DFT results

Compound, Symmetry, Case, Theory, Remark, Result
zinc manganese chromium oxide ZnMnCrO4, P4_3, -, a study of an altermagnet's splitting in HSE06 (with r²SCAN's k-mesh correction), from a coarse k-mesh, mean altermagnetic splitting in HSE06 0.048 eV
MgCoCl4, P2/m, -, r²SCAN+U, -, energy of formation -1.61 eV per atom
calcium manganese oxide Ca4MnO5, I4/m, -, r²SCAN+U, -, volume 13.2 Å³ per atom
cesium silver iron fluoride CsAgFeF6, P4_1, -, r²SCAN+rVV10, -, largest altermagnetic splitting 0.14 eV; mean altermagnetic splitting 0.023 eV; lead of the best altermagnetic order over the best other 13.5 meV per magnetic atom
Ti2Co4TlIn intermetallic, R-3m, -, r²SCAN, -, density 9.47 g/cm³; energy above competing phases 114 meV/atom; cohesive energy 4.22 eV/atom; states at Fermi level 0.34 per eV per atom
copper cobalt oxide Cu3Co3O8, Pmm2, -, r²SCAN, -, density 6.15 g/cm³; energy above competing phases 41 meV/atom; cohesive energy 4.49 eV/atom; states at Fermi level 0.31 per eV per atom
CaTh2S4, I-42d, -, r²SCAN, the magnetic order is undecided, net moment 0.03 μB per atom
Zr4Os3 intermetallic, I4/mmm, non-spin-polarized, r²SCAN, -, energy of formation -0.53 eV per atom
NaScSe2, P21/m, -, DD-r²SCANH with spin-orbit coupling, -, calculated band gap 2.40 eV
La2NbSiN5, Cc, -, G0W0 with the Wannier-Mott model (from r²SCAN), with the binding by the Wannier-Mott model, calculated optical gap by G0W0 and the Bethe-Salpeter equation 1.42 eV
magnesium indium selenide (MgIn2Se4), P-42m, -, HSE06, -, calculated band gap 2.06 eV
titanium iron hydride TiFeH3, P4mm, -, r²SCAN, -, largest atomic moment 1.91 μB; magnetisation 0.00 T; size of the spin polarisation at Fermi level 0.0 %
potassium gold arsenide K2AuAs, P-3m1, -, r²SCAN+rVV10, -, volume 29.2 Å³ per atom
hexagonal cobalt(II) selenide, -, "j: 0.44, double counting: fixed, kelvin: 600", PBEsol+DMFT at 600 K with J = 0.44 eV and a fixed double counting, -, "magnetic ions' share of the states at the poorer edge of the gap by DMFT, taken as 0 if there is no gap or a wide band sets it 0.0 %"
lithium iron oxide Li2FeO2, R-3m, -, r²SCAN, -, density 3.13 g/cm³; cohesive energy 4.35 eV/atom; states at Fermi level 0.22 per eV per atom
KPdNO5, P3, -, "a learned potential, harmonic, on a structure that the potential relaxed and DFT didn't", -, "lowest optical phonon at Γ (negative if imaginary) by a learned potential 17 cm⁻¹; lowest phonon among the waves that double the cell (negative if imaginary) by a learned potential 9 cm⁻¹; most imaginary phonon (negative, or 0 if there is none) by a learned potential 0 cm⁻¹; mean phonon frequency by a learned potential 468 cm⁻¹; ratio of the lowest phonon gap's upper edge to its lower (1 if there is no gap) by a learned potential 1.21; zero-point energy by a learned potential 87.0 meV per atom"